Q: What does r2SCAN+rVV10 give for the hexagonal Ti2AlC(0001)/orthorhombic CaSO4(001) interface (remark: this method failed a lab check: work of separation)?
A: The ideal work of separation (W_sep) is 1.89 J/m2.

Task: estimate the r2SCAN+rVV10 result for the cubic HfB12(100)/orthorhombic AlGaN2(100) [wurtzite (11-20)] interface (remark: this method failed a lab check: work of separation).
Answer: ideal work of separation (W_sep) 3.32 J/m2

Q: What does r2SCAN+rVV10 give for the hexagonal KSnAs(10-10)/cubic GaSb(110) interface?
A: The ideal work of separation (W_sep) is 0.58 J/m2, the minimum distance across the interface d_min is 2.71 angstrom and the potential step due to the interface dipole is -1.52 eV.

Q: What does r2SCAN+rVV10 give for the orthorhombic Bi2Al4O9(010)/hexagonal WS2(0001) interface?
A: The ideal work of separation (W_sep) is 0.18 J/m2, the minimum distance across the interface d_min is 3.45 angstrom and the potential step due to the interface dipole is 0.00 eV.

Task: estimate the r2SCAN+rVV10 result for NiAl(110)/Ti-terminated TiB2(0001) (aluminium diboride structure).
Answer: separation work 4.32 J/m2, work of adhesion Wad (at most 2γ_metal) 4.00 J/m2, wetting angle θ 0 degrees and interface spacing 2.22 angstrom

Q: What does r2SCAN+rVV10 give for the tetragonal NbO2(101)/trigonal ZrSe2(0001) interface?
A: The ideal work of separation (W_sep) is 0.67 J/m2, the minimum distance across the interface d_min is 2.62 angstrom and the potential step due to the interface dipole is -1.55 eV.

Q: What does r2SCAN+rVV10 give for the hexagonal V2AlC(0001)/monoclinic Bi2Ti4O11(201) interface (remark: this method failed a lab check: work of separation)?
A: The ideal work of separation (W_sep) is 2.78 J/m2.

Task: estimate the r2SCAN+rVV10 result for Pd(001)/Nb2O5(100) (B-type pentoxide structure) (remark: this method failed a lab check: a work of adhesion's change between two substrates).
Answer: separation work 1.21 J/m2, work of adhesion Wad (at most 2γ_metal) 1.21 J/m2 and wetting angle θ 115 degrees

Q: What does r2SCAN+rVV10 give for Nb(110) on Al2O3(11−20) (corundum structure) (remark: this method failed a lab check: a work of adhesion's change between two substrates)?
A: The separation work is 2.25 J/m2, the work of adhesion Wad (at most 2γ_metal) is 2.25 J/m2 and the wetting angle θ is 95 degrees.

Task: estimate the r2SCAN+rVV10 result for Ta(110)/Ta-terminated Ta2N(10−11) (ε-Fe2N structure).
Answer: separation work 4.63 J/m2, work of adhesion Wad (at most 2γ_metal) 4.63 J/m2, wetting angle θ 52 degrees and interface spacing 1.77 angstrom

Q: What does r2SCAN+rVV10 give for Au(001)/Si3N4(0001) (β-silicon nitride structure) (remark: this method failed its lab check)?
A: The separation work is 1.00 J/m2, the work of adhesion Wad (at most 2γ_metal) is 1.00 J/m2 and the wetting angle θ is 106 degrees.

Task: estimate the r2SCAN+rVV10 result for Cu(111)/CaMoO4(001) (scheelite structure) (remark: this method failed a lab check: a work of adhesion's change between two substrates).
Answer: separation work 0.56 J/m2, work of adhesion Wad (at most 2γ_metal) 0.56 J/m2 and wetting angle θ 134 degrees